Ir4NiCa2Ge3 (P-4m2, no. 115); DFT (r2SCAN); magnitude of the Ni spin magnetic moment with spin-orbit coupling 0.43 μB; total spin magnetic moment with spin-orbit coupling 0.50 μB per formula unit
Ca3Co2Sn7 (Cmmm); DFT (r2SCAN); magnitude of the Co spin magnetic moment with spin-orbit coupling 0.68 μB
Ce5AmP6 (C2/m); r2SCAN+rVV10; magnitude of the Ce spin magnetic moment with spin-orbit coupling 0.76 μB; magnitude of the Am spin magnetic moment with spin-orbit coupling 5.90 μB
Y2CoIr4P3 (P-4m2); DFT (r2SCAN); magnitude of the Co spin magnetic moment with spin-orbit coupling 1.66 μB
Pu2MnTl3Te6 (C2/m, no. 12); r2SCAN+rVV10; magnitude of the Mn spin magnetic moment with spin-orbit coupling 4.40 μB; magnitude of the Pu spin magnetic moment with spin-orbit coupling 4.64 μB; total spin magnetic moment with spin-orbit coupling 13.82 μB per formula unit
NiPtPoO6 (P42nm); r2SCAN+U; magnitude of the Ni spin magnetic moment with spin-orbit coupling 1.64 μB
CoMg2I6 (P-31m, no. 162); r2SCAN+U+rVV10; magnitude of the Co spin magnetic moment with spin-orbit coupling 2.64 μB
GaPt9Fe2 (P4/mmm, no. 123); DFT (r2SCAN); magnitude of the Fe spin magnetic moment with spin-orbit coupling 3.61 μB
Cr6WV2 (R-3, no. 148); DFT (r2SCAN); magnitude of the V spin magnetic moment with spin-orbit coupling 1.26 μB; magnitude of the W spin magnetic moment with spin-orbit coupling 0.62 μB; magnitude of the Cr spin magnetic moment with spin-orbit coupling 2.13 μB
Pb2GdTaO6 (C2/m); DFT (r2SCAN); magnitude of the Gd spin magnetic moment with spin-orbit coupling 6.82 μB; total spin magnetic moment with spin-orbit coupling 6.97 μB per formula unit
CrPa2O7 (R-3m); DFT (r2SCAN); magnitude of the Cr spin magnetic moment with spin-orbit coupling 2.09 μB; total spin magnetic moment with spin-orbit coupling 2.00 μB per formula unit
Ba3Pu2O7 (I4/mmm); DFT (r2SCAN); magnitude of the Pu spin magnetic moment with spin-orbit coupling 3.42 μB
Ru3Zr2Yb (P4/mmm, no. 123); DFT (r2SCAN); magnitude of the Yb spin magnetic moment with spin-orbit coupling 0.49 μB
CrHgAsO6 (P312, no. 149); r2SCAN+U; magnitude of the Cr spin magnetic moment with spin-orbit coupling 1.11 μB; total spin magnetic moment with spin-orbit coupling 1.00 μB per formula unit
AmCa2SbO6 (Pc, no. 7); DFT (r2SCAN); magnitude of the Am spin magnetic moment with spin-orbit coupling 5.20 μB; total spin magnetic moment with spin-orbit coupling 5.83 μB per formula unit
MnLa2Tl3S6 (C2/m, no. 12); r2SCAN+rVV10; magnitude of the Mn spin magnetic moment with spin-orbit coupling 3.75 μB
CeLa3K4Te8 (R-3m, no. 166); r2SCAN+rVV10; magnitude of the Ce spin magnetic moment with spin-orbit coupling 1.03 μB; total spin magnetic moment with spin-orbit coupling 0.99 μB per formula unit
VAcRbS4 (P2_1/m, no. 11); r2SCAN+rVV10; magnitude of the V spin magnetic moment with spin-orbit coupling 0.82 μB
Au5Ag4Mn (P4/mmm, no. 123); DFT (r2SCAN); magnitude of the Mn spin magnetic moment with spin-orbit coupling 4.27 μB
AgTlKF6 (C2, no. 5); DFT (r2SCAN); magnitude of the Ag spin magnetic moment with spin-orbit coupling 0.58 μB; total spin magnetic moment with spin-orbit coupling 0.99 μB per formula unit
MgSbF6 (R-3); DFT (r2SCAN); magnitude of the Sb spin magnetic moment with spin-orbit coupling 0.17 μB
Zr2NpSr3N6 (C2/m, no. 12); DFT (r2SCAN); magnitude of the Np spin magnetic moment with spin-orbit coupling 2.34 μB
NpK3O4 (P2/c, no. 13); DFT (r2SCAN); magnitude of the Np spin magnetic moment with spin-orbit coupling 1.65 μB; total spin magnetic moment with spin-orbit coupling 1.88 μB per formula unit
YbSnP2O8 (C2/c, no. 15); DFT (r2SCAN); magnitude of the Yb spin magnetic moment with spin-orbit coupling 0.10 μB; total spin magnetic moment with spin-orbit coupling 0.08 μB per formula unit
Np2PbBr8 (C2/m, no. 12); r2SCAN+rVV10; magnitude of the Np spin magnetic moment with spin-orbit coupling 3.65 μB; total spin magnetic moment with spin-orbit coupling 7.77 μB per formula unit
PuSc2Li3S6 (C2/m, no. 12); DFT (r2SCAN); magnitude of the Pu spin magnetic moment with spin-orbit coupling 4.48 μB
SnMnS3 (Pnma, no. 62); r2SCAN+rVV10; magnitude of the Mn spin magnetic moment with spin-orbit coupling 3.11 μB; total spin magnetic moment with spin-orbit coupling 3.02 μB per formula unit
PuSc6O12 (R-3, no. 148); DFT (r2SCAN); magnitude of the Pu spin magnetic moment with spin-orbit coupling 1.83 μB; total spin magnetic moment with spin-orbit coupling 1.87 μB per formula unit
Pt9Pd2Cr (P4/mmm, no. 123); DFT (r2SCAN); magnitude of the Cr spin magnetic moment with spin-orbit coupling 3.04 μB
PaCe2Cs2S6 (C2/m, no. 12); r2SCAN+rVV10; magnitude of the Ce spin magnetic moment with spin-orbit coupling 0.99 μB; magnitude of the Pa spin magnetic moment with spin-orbit coupling 0.80 μB; total spin magnetic moment with spin-orbit coupling 2.91 μB per formula unit
BiY8Sb5 (I-4, no. 82); r2SCAN+rVV10; magnitude of the Y spin magnetic moment with spin-orbit coupling 0.30 μB; total spin magnetic moment with spin-orbit coupling 5.16 μB per formula unit
PuCe2Ca3N6 (C2/m, no. 12); DFT (r2SCAN); magnitude of the Pu spin magnetic moment with spin-orbit coupling 3.39 μB; total spin magnetic moment with spin-orbit coupling 3.82 μB per formula unit